AlCa3N3 (space group P21/c), (011)-oriented surface
functional: DFT (r2SCAN)
γ_surf: 1.23 J/m^2

V5C2 (space group C2/c)
functional: DFT (r2SCAN)
ρ: 6.25 g/cm³
ΔE vs. competing phases: 42 meV per atom
cohesion energy: 5.96 eV per atom
density of states at the Fermi energy: 0.39 per eV per atom

Al13Ni3 (space group R3c)
functional: DFT (r2SCAN)
magnetic moment: 0.00 Bohr magnetons per atom

PtSr2Te (space group Fm-3m)
functional: DFT (r2SCAN)
ρ: 7.13 g/cm³
ΔE vs. competing phases: 268 meV per atom
cohesion energy: 4.08 eV per atom

Rh4GeAs3 (space group Pm), (101) surface
functional: DFT (r2SCAN)
γ_surf: 1.21 J/m^2

Li2GeTe3 (space group Cmc21)
functional: r2SCAN+rVV10
magnetic moment: 0.00 Bohr magnetons per atom

CaCu2S2 (space group P-3m1)
functional: r2SCAN+rVV10
magnetic moment: 0.00 Bohr magnetons per atom

Pd9Ti2Y (space group P4/mmm)
functional: DFT (r2SCAN)
modulus of rigidity (G): 81 GPa
elastic modulus: 211 GPa

RhMnNd2O6 (space group P21/c)
functional: hybrid DFT (HSE06)
remark: 4f levels left out
computed E_gap: 1.98 eV

T2-Al2MgC2, anion: C
functional: r2SCAN+rVV10
reaction energy for hydrolysis to CH4: -3.64 eV per H₂O

Sr2GeSe4 (space group Ama2), (100)-oriented surface
functional: r2SCAN+rVV10
γ_surf: 0.55 J/m^2

ordered ZnTe0.75Se0.25 (space group P-43m), (110)-oriented surface
functional: HSE06, as a correction to r2SCAN+rVV10
HSE06 ionisation potential (IP): 5.71 eV
HSE06 electron affinity of the most stable surface: 3.56 eV